LiVCoAl (F-43m, #216), (001) biaxial strain, ε = -1.2% | vdW-DF-cx | E(ε) − E(0): 2.997 meV/atom | half-trace of the in-plane stress tensor (compression negative): -3.316 GPa
indium niobate (Pnc2, #30), (001) biaxial strain, ε = -1.2% | r2SCAN+D3(BJ) | E(ε) − E(0): 3.276 meV/atom | half-trace of the in-plane stress tensor (compression negative): -3.622 GPa
chalcopyrite zinc germanium arsenide, (001) biaxial strain, ε = +2.4% | r2SCAN meta-GGA | E(ε) − E(0): 8.662 meV/atom | half-trace of the in-plane stress tensor (compression negative): 2.481 GPa
B1 yttrium nitride, (001) biaxial strain, ε = +1.5% | PET-OMAD-S (machine-learned potential) | E(ε) − E(0): 6.978 meV/atom | half-trace of the in-plane stress tensor (compression negative): 5.058 GPa
Pb4SeTe3 (P4/mmm, #123), +3% biaxial strain in (110), no Poisson relaxation | MACE-MPA-0 (machine-learned potential) | E(ε) − E(0): 18.16 meV/atom | half-trace of the in-plane stress tensor (compression negative): 2.627 GPa
ScSbO4 (Cmmm, #65), +1.6% strain along [010], no Poisson relaxation | DFT (PBEsol) | E(ε) − E(0): 2.510 meV/atom | uniaxial stress (tension positive): 4.548 GPa
GaAlB2N4 (Pm), +1.5% biaxial strain in the (010) plane | LAK | E(ε) − E(0): 7.087 meV/atom | half-trace of the in-plane stress tensor (compression negative): 9.887 GPa
Ca4H6BrCl (C2/m), +0.75% biaxial strain in the (010) plane | SevenNet-0 (machine-learned potential) | E(ε) − E(0): 0.348 meV/atom | half-trace of the in-plane stress tensor (compression negative): 0.504 GPa
Pb3SnSe4 (R-3m, #166), -3% biaxial strain in (0001), no Poisson relaxation | r2SCAN meta-GGA | E(ε) − E(0): 20.02 meV/atom | half-trace of the in-plane stress tensor (compression negative): -3.931 GPa
CaGeN (P4/nmm, #129), +1% uniaxial strain parallel to [001] | MACE-MPA-0 (machine-learned potential) | E(ε) − E(0): 1.071 meV/atom | uniaxial stress (tension positive): 2.111 GPa
LiVTe2 (P63/mmc, #194), (0001) biaxial strain, ε = -1% | BEEF-vdW | E(ε) − E(0): 1.566 meV/atom | half-trace of the in-plane stress tensor (compression negative): -1.117 GPa
Mg5SSe4 (I4/mmm), -1.5% biaxial strain in the (001) plane | BLYP | E(ε) − E(0): 4.063 meV/atom | half-trace of the in-plane stress tensor (compression negative): -1.928 GPa
magnesium orthovanadate (Cmce, #64), +2.4% uniaxial strain parallel to [001] | DFT (PBEsol) | E(ε) − E(0): 3.034 meV/atom | uniaxial stress (tension positive): 3.640 GPa
TiTa4Mo (C2/m, #12), +1.5% strain along [100], no Poisson relaxation | EAM (force field) | E(ε) − E(0): 3.210 meV/atom | uniaxial stress (tension positive): 3.885 GPa
SbS2 (C2/m, #12), +1% biaxial strain in (001), no Poisson relaxation | SCAN+rVV10 | E(ε) − E(0): 1.325 meV/atom | half-trace of the in-plane stress tensor (compression negative): 1.008 GPa
HfTa2WO10 (P4mm, #99), sheared by +1.8% between the [110] and [001] axes | DFT (PBEsol) | E(ε) − E(0): -0.113 meV/atom | σ_shear: 0.100 GPa